Calculated properties

| crystal | symmetry | case | method | remark | result |
|---|---|---|---|---|---|
| monoclinic HfTiCN | Cm | -1.5% uniaxial deformation along [010] | DFT (PBEsol) | - | density of electronic states g(E) within roughly 0.4 eV on either side of the Fermi level 0.277 states/eV per atom; ΔE vs. the undeformed cell 3.751 meV atom⁻¹; uniaxial stress (tension positive) -7.316 GPa |
| monoclinic SnMnN2 | C2/m | (010) plane strained biaxially by +1.6% | DFT (PBE) | - | density of electronic states g(E) within roughly 0.4 eV on either side of the Fermi level 0.090 states/eV per atom; largest atomic spin magnetic moment 4.299 Bohr magnetons; ΔE vs. the undeformed cell 5.812 meV atom⁻¹; average in-plane stress (tensile positive) 5.013 GPa |
| hexagonal WSe3 | P6/mmm | - | DFT (r2SCAN) | - | density of electronic states g(E) within roughly 0.4 eV on either side of the Fermi level 0.656 states/eV per atom; arithmetic mean of the Voigt and Reuss shear moduli 32.90 GPa; Young's modulus (Voigt–Reuss–Hill average) 84.16 GPa; C11 129.0 GPa; C12 34.14 GPa; C13 21.59 GPa |
| tetragonal AgLiTe | P4/nmm | - | PBE+SOC | - | density of electronic states g(E) within roughly 0.4 eV on either side of the Fermi level 0.163 states/eV per atom |
| monoclinic AlCu3Ni2 | Pm | (001) plane strained biaxially by -1.2% | DFT (PBE) | - | density of electronic states g(E) within roughly 0.4 eV on either side of the Fermi level 0.735 states/eV per atom; spin polarisation near the Fermi level -25.28 %; largest atomic spin magnetic moment 0.368 Bohr magnetons; ΔE vs. the undeformed cell 3.358 meV atom⁻¹; average in-plane stress (tensile positive) -3.765 GPa |
| monoclinic Ti8Si5Ge3 | Pm | [010] axis strained by +3%, remaining dimensions unchanged | DFT (PBE) | - | density of electronic states g(E) within roughly 0.4 eV on either side of the Fermi level 0.737 states/eV per atom; ΔE vs. the undeformed cell 8.389 meV atom⁻¹; uniaxial stress (tension positive) 5.707 GPa |
| rhombohedral Pb4CuSe4S4 | R3m | - | PBE+D3 | - | density of electronic states g(E) within roughly 0.4 eV on either side of the Fermi level 0.466 states/eV per atom |
| trigonal In9MgLa2 | P-3m1 | (0001) plane strained biaxially by +1.5% | DFT (r2SCAN) | - | density of electronic states g(E) within roughly 0.4 eV on either side of the Fermi level 0.489 states/eV per atom; ΔE vs. the undeformed cell 4.202 meV atom⁻¹; average in-plane stress (tensile positive) 1.530 GPa |
| Zr2Ta5C7 | C2/m | +1.6% uniaxial strain along [001] | DFT (PBEsol) | - | density of electronic states g(E) within roughly 0.4 eV on either side of the Fermi level 0.302 states/eV per atom; ΔE vs. the undeformed cell 4.795 meV atom⁻¹; uniaxial stress (tension positive) 8.420 GPa |
| orthorhombic Fe7NiB4 | Cmm2 | - | vdW-DF-cx | - | density of electronic states g(E) within roughly 0.4 eV on either side of the Fermi level 0.810 states/eV per atom; spin polarisation near the Fermi level -10.80 %; largest atomic spin magnetic moment 1.828 Bohr magnetons |
| rhombohedral ScYN2 | R-3m | - | DFT (LDA) | - | density of electronic states g(E) within roughly 0.4 eV on either side of the Fermi level 0.045 states/eV per atom; relative energy vs. C2/m ordering -19.05 meV atom⁻¹ |
| trigonal Ge2Pb5C5 | P3m1 | P = 1 GPa | SCAN | - | density of electronic states g(E) within roughly 0.4 eV on either side of the Fermi level 0.303 states/eV per atom |
| cubic Al3S4 | Fd-3m | applied [001]–[110] shear of +2.25% | vdW-DF-C09 | - | density of electronic states g(E) within roughly 0.4 eV on either side of the Fermi level 0.233 states/eV per atom; ΔE vs. the undeformed cell 0.811 meV atom⁻¹; shear stress 0.595 GPa |
| orthorhombic ReMoS2Te2 | Imm2 | +2.4% (001) biaxial strain, out-of-plane dimension fixed | WC | - | density of electronic states g(E) within roughly 0.4 eV on either side of the Fermi level 0.452 states/eV per atom |
| monoclinic ReV2TaS8 | P2/m | in the unit cell of TaW2ReS8 | r²SCAN+rVV10 | - | density of electronic states g(E) within roughly 0.4 eV on either side of the Fermi level 0.566 states/eV per atom |
| cubic Au6AsPO8 | P23 | - | rSCAN | doubtful | density of electronic states g(E) within roughly 0.4 eV on either side of the Fermi level 0.228 states/eV per atom |